DFT results

crystal & space group & case & functional & remark & result \\
\hline
C4H5F2NO2 & P21/c & at 1.5 GPa & HSE06+D3(BJ) & - & electron effective mass 2.43 m₀ \\
CuAgZnBr$_4$ & P1 & 67% unlike-species pairs, P1 ordering & DFT-PBEsol & - & hole effective mass (harmonic mean over directions) 1.214 m₀; energy per atom referenced to the P222 atomic arrangement 12.82 meV per atom \\
Cu3Ni3Cd2 & Pmmm & - & MACE-MPA-0 (machine-learned potential) & - & lowest optical-branch frequency at the BZ center (negative for an imaginary mode) 94.36 cm^-1 \\
La2VNiO6 & R-3 & - & PET-OMat-S (machine-learned potential) & not the ground state; without LO-TO splitting & top zone-centre optical mode 660 cm^-1 \\
Cd$_2$HgTe$_3$ & I4/mmm & - & DFT-HSE06 & doubtful: it includes the strain energy of another functional's geometry & ΔH$_f$ -0.27 eV per atom \\
La$_3$AsOS$_2$ & C2/m & - & DFT-HSE06 & - & theoretical energy band gap 0.90 eV \\
HgZnSeTe & Pmn2$_1$ & uniaxial strain ∥ [100]: -1% & DFT-PBEsol & - & volume 27.9 Å^3/atom \\
Ge$_6$Si$_5$C$_5$ & Cm & under 6 GPa pressure & DFT-PBEsol & - & maximum first-shell bond length around silicon 1.926 Å; volumetric strain -5.007 % \\
WPd$_2$NiGe$_2$ & P-4m2 & - & DFT (LDA) & - & mean density of states in a window of roughly ±0.2 eV centred on E$_F$ 0.990 states/eV per atom \\
MgZnCo$_4$S$_8$ & F-43m & (111) plane strained biaxially by -3% & DFT-r2SCAN & - & theoretical smallest valence-to-conduction band gap at the same k-point 1.088 eV \\
Cd$_3$Zn$_2$Se$_4$Te & R3m & - & DFT-r2SCAN & - & ΔH$_f$ -0.70 eV per atom \\
Zn$_2$Sn$_2$BiAsSb$_2$ & P1 & uniaxial strain ∥ [001]: +1.2% & DFT-PBEsol & - & a-axis length 6.169 Å; b-axis lattice constant 6.220 Å; c lattice constant 7.724 Å; crystallographic density D$_x$ 6.136 g/cm³; mean nearest-neighbor separation 2.583 Å; minimum first-shell distance around Sn 2.667 Å \\
rhombohedral S & - & (0001) plane strained biaxially by +2.25% & HSE06+BSE & - & lowest direct exciton binding energy 1.190 eV; E$_{opt}$ (first bright exciton) 2.960 eV \\
Ge$_3$Cl$_8$ & F-43c & under 2 GPa pressure & HSE06+D3(BJ) & - & theoretical smallest valence-to-conduction band gap at the same k-point 4.957 eV; hole effective mass (harmonic mean over directions) 3.928 m₀ \\
BaLuCuFeO$_5$ & P4mm & uniaxial strain ∥ [110]: +1.5% & r2SCAN+rVV10 & not the ground state & total magnetic moment per atom 0.54 μ_B/atom \\
B$_2$Al$_4$P$_3$Sb$_3$ & P-4m2 & - & N12-SX & - & theoretical smallest valence-to-conduction band gap at the same k-point 0.510 eV \\